DFT results

According to r²SCAN, a neutral Si vacancy in Ti4Ge3Si (P21/m) (Si-rich) has an E_f (unrelaxed) of 2.68 eV and a change in net magnetic moment of 0.0 μB. According to r²SCAN, a self-trapped electron polaron in VMgBiO5 (P2_1/c) has an energy gain of the trapped state over the delocalized state of 0.79 eV, an energy level below the conduction band minimum of 1.77 eV, a lattice distortion energy of 0.98 eV and a hopping barrier of 0.34 eV. At the r²SCAN with HSE06 band edges level, an O-site vacancy (VO) in double perovskite MgLa2GeO6 shows a transition level (0/2+) above E_v of 3.32 eV and a transition level (0/2+) below E_c of 2.67 eV. At the HSE level, the H-vacancy pair (H_{i}–V_{Sb}) in zinc-blende GaSb (F-43m) (remark: v_Sb–H_i(-1) can rearrange into a lower defect; v_Sb–H_i can rearrange into a lower defect) shows a total magnetization for charge state q = -1 of 1 μB. According to HSE, the H-Sr pair (H_{i}–Sr_{Hf}) in ordered Hf0.5Zr0.5O2 (Pc) (ordered alloy) has a binding energy for Fermi level in the middle of the gap (positive = bound) of 0.48 eV, a binding energy for Fermi level at the conduction band minimum (positive = bound) of 0.39 eV and a binding energy for neutral pair from neutral constituents (positive = bound) of 4.25 eV. At the r²SCAN level, V2Ba2O7 (P-1) shows a mean atomic volume of 16 Å3/atom. According to r²SCAN with HSE06 band edges, N on O's site in Ba4SrO5 (I4/m) (site 2b at 0 0 0.5, in the growth that favours it most) has a midgap formation energy of 1.14 eV. At the HSE level, a (110)-oriented surface of PF5 (I4/m) (terminated by F over F and PF, from the bulk band edges) shows an ionization energy of 11.8 eV. According to r²SCAN, S on N's site next to S on N's site in BN (F-43m) has a binding energy for (S_{N}–S_{N})^{2+} formed from S_{N}^{+} + S_{N}^{+} (positive = bound) of -0.71 eV. According to r²SCAN with HSE06 band edges, Cl on O's site in ScVO4 (Cmcm) (site 8f at 0 0.24 0.04, in the growth that favours it most) (remark: further charges may be stable) has a defect formation energy ΔH_D,q (q = +1, E_F = E_V) of -1.70 eV and a defect formation energy ΔH_D,q (q = 0, E_F = E_V) of 1.56 eV. According to r²SCAN, a (105)-oriented surface of HgCu2O4 (I4_1/amd) (terminated by Cu (out of 3 Cu) over 2 O (out of HgO3) and Cu) has a work function φ of 6.7 eV. According to DD-RSH-CAM, a Nb-on-Ti substitution (NbTi) in TiK2O3 (Cmcm) (remark: further charges may be stable) has a donor level (0/+) above E_v of 5.20 eV and a donor level (0/+) below E_c of 2.25 eV.